Calculated properties

monoclinic iron cobalt germanide FeCoGe2 (space group P21, monoclinic); r2SCAN; ρ_calc 8.67 g cm⁻³; ΔE vs. competing phases 151 meV atom⁻¹; cohesion energy 4.25 eV/atom; electronic DOS g(EF) 0.43 per eV per atom
Ba2P2O7 (space group Pnma); r2SCAN; calculated energy band gap 5.90 eV
K2Cu(CO3)2 (space group Fdd2); r2SCAN; ρ_calc 2.82 g cm⁻³; ΔE vs. competing phases -45 meV atom⁻¹; cohesion energy 5.06 eV/atom [observed: density 2.79 g/cm³ (single crystal)]
tetragonal Mn-Fe-Al compound MnFe3Al4 (space group P4/mmm, tetragonal), NM calculation; r2SCAN; atomic volume 11.6 Å^3/atom
(111)-oriented cubic Al surface (space group Fm-3m, cubic); r2SCAN; surface energy γ 0.94 J/m² [observed: Al (Fm-3m): mean surface energy 1.14 J/m² (at 23-32% of melting temperature, possibly oxidized surface, void annealing)]
Sc3AsTe3 (space group P21/m); r²SCAN+rVV10; ρ_calc 5.27 g cm⁻³; ΔE vs. competing phases 49 meV atom⁻¹; cohesion energy 4.74 eV/atom; electronic DOS g(EF) 0.11 per eV per atom
tetragonal Ca-Mg-Pd compound CaMg4Pd2 (space group P42/mnm, tetragonal); r2SCAN; bulk modulus B0 57 GPa
rock-salt HfN (space group Fm-3m); r2SCAN; bulk modulus B0 284 GPa [observed: bulk modulus 306 GPa (rock salt)]